First-principles data

In$_3$Rh$_6$Fe (space group P2$_1$/m) was studied in r2SCAN, where its shear modulus G equals 53 GPa and its Young's modulus E equals 146 GPa.
Within r2SCAN, Fe$_3$VSi$_2$ (space group P$\bar{3}$m1) is found to have a shear modulus G of 143 GPa and a Young's modulus E of 357 GPa.
Within r2SCAN, SnPtTe (space group Pca2$_1$) is found to have a shear modulus G of 60 GPa and a Young's modulus E of 152 GPa.
Within r2SCAN, TcMoTa$_2$ (space group Fm$\bar{3}$m) is found to have a shear modulus G of 114 GPa and a Young's modulus E of 299 GPa.
Sn$_{16}$In$_{31}$CoSe$_{16}$ (space group P2) was studied in r2SCAN+rVV10, where its shear modulus G equals 17 GPa and its Young's modulus E equals 45 GPa.
Ba$_2$OTe (space group P4/nmm) was studied in r2SCAN, where its shear modulus G equals 17 GPa and its Young's modulus E equals 44 GPa.
Within r2SCAN, In$_4$Bi$_2$O$_9$ (space group Pbam) is found to have a shear modulus G of 35 GPa and a Young's modulus E of 90 GPa.
Within r2SCAN+rVV10, monoclinic NbGdO$_4$ is found to have a shear modulus G of 64 GPa and a Young's modulus E of 168 GPa.
Pt$_2$LuGe (space group Pnma) was studied in r2SCAN, where its shear modulus G equals 56 GPa and its Young's modulus E equals 149 GPa.
Zr9Mo4Fe (space group P63/mmc) was studied in r2SCAN, where its shear modulus G equals 35 GPa and its Young's modulus E equals 96 GPa.
Within r2SCAN, Ba2RuO5 (space group I4mm) is found to have a shear modulus G of 22 GPa and a Young's modulus E of 59 GPa.
NiBe2 (space group Fddd) was studied in r2SCAN, where its shear modulus G equals 77 GPa and its Young's modulus E equals 202 GPa.
Pb3SnTe4 (space group P4/mmm) was studied in r2SCAN+rVV10, where its shear modulus G equals 28 GPa and its Young's modulus E equals 70 GPa.
Within r2SCAN, AgO (space group P21/c) is found to have a shear modulus G of 20 GPa and a Young's modulus E of 55 GPa.
Within r2SCAN+rVV10, Y4GeS3 (space group R-3m) is found to have a shear modulus G of 54 GPa and a Young's modulus E of 135 GPa.
Ti$_2$SiC (space group P6$_3$/mmc) was studied in r2SCAN, where its shear modulus G equals 129 GPa and its Young's modulus E equals 311 GPa.
Within r2SCAN, Zn$_3$La$_4$O$_9$ (space group C2/c) is found to have a shear modulus G of 28 GPa and a Young's modulus E of 73 GPa.
Within r2SCAN, RhCo$_8$Ge$_8$Te$_7$ (space group P1) is found to have a shear modulus G of 68 GPa and a Young's modulus E of 169 GPa.
Within r2SCAN+rVV10, AlGeP (space group P3m1) is found to have a shear modulus G of 52 GPa and a Young's modulus E of 130 GPa.
Hf$_3$Sb (space group I$\bar{4}$) was studied in PBEsol, where its shear modulus G equals 52 GPa and its Young's modulus E equals 136 GPa.
Within r2SCAN, NdNi2Ge2 (space group I4/mmm) is found to have a shear modulus G of 54 GPa and a Young's modulus E of 142 GPa.
Li24AgNb7O32 (space group R3m) was studied in r2SCAN, where its shear modulus G equals 64 GPa and its Young's modulus E equals 158 GPa.
Cd$_2$Au$_3$Ag$_6$ (space group P$\bar{1}$) was studied in r2SCAN, where its shear modulus G equals 28 GPa and its Young's modulus E equals 77 GPa.
Within r2SCAN+U, MnH2P2O7 (manganese dihydrogen diphosphate) (space group C2/c) is found to have a shear modulus G of 34 GPa and a Young's modulus E of 86 GPa.
Within r2SCAN+rVV10, TaS (space group P6$_3$/mmc) is found to have a shear modulus G of 105 GPa and a Young's modulus E of 272 GPa.
Within r2SCAN, HfCuKS$_3$ (space group Cmcm) is found to have a shear modulus G of 29 GPa and a Young's modulus E of 72 GPa.
Within r2SCAN+rVV10, KGe3As3 (space group Pnma) is found to have a shear modulus G of 17 GPa and a Young's modulus E of 39 GPa.
ZnCu$_{16}$Sr$_7$O$_{24}$ (space group Cm) was studied in r2SCAN+U, where its shear modulus G equals 46 GPa and its Young's modulus E equals 121 GPa.
LiMo6S8 (space group R-3) was studied in r2SCAN, where its shear modulus G equals 30 GPa and its Young's modulus E equals 79 GPa.
Hg2MnBr6 (space group P-31m) was studied in r2SCAN+rVV10, where its shear modulus G equals 8 GPa and its Young's modulus E equals 21 GPa.
Within r2SCAN, SnPd$_5$Te$_2$ (space group I4/mmm) is found to have a shear modulus G of 28 GPa and a Young's modulus E of 67 GPa.
Within r2SCAN, InAgTi$_4$ (space group Cmmm) is found to have a shear modulus G of 38 GPa and a Young's modulus E of 103 GPa.